Calculated properties

Compound, Symmetry, Theory, Remark, Γ-point TO mode frequency [1/cm], observed
Al2W3O12, "Pbcn, #60", B3LYP, the highest polar mode's, 1050, -
calcite-type FeBO3, R-3c, PBE, the highest polar mode's, 1148, -
zinc-blende AlP, -, vdW-DF2, -, 414, "zone-centre TO phonon 54.6 meV, or 440 cm⁻¹ (300 K)"
spinel ZnCr2S4, -, "r2SCAN, with HSE06's ε∞", the highest polar mode's, 371, -
β-Nb3Br8, -, BLYP, it relaxed far from the starting structure; the highest polar mode's, 277, -
tetragonal BiOBr, P4/nmm, revPBE, it relaxed far from the starting structure; the highest polar mode's, 467, -
KTaO3, "Pm-3m, #221", revPBE, the highest polar mode's, 487, -
pyrochlore Nd2Zr2O7, -, HSE06+D3, the highest polar mode's, 518, -
rock-salt NaCl, Fm-3m, "PET-MAD, harmonic, on a structure that the potential relaxed and DFT didn't", -, 173, zone-centre TO phonon 164 cm⁻¹ (cubic)
NaCl-type InTe, -, vdW-DF2, -, 53.0, -
zinc-blende CdTe, "F-43m, #216", revPBE, -, 123, "zone-centre TO phonon 142.17 cm⁻¹ (bulk reference, fitted line centre, Raman)"
rock-salt CdO, -, SCAN, -, 268, zone-centre TO phonon 270 cm⁻¹ (cubic)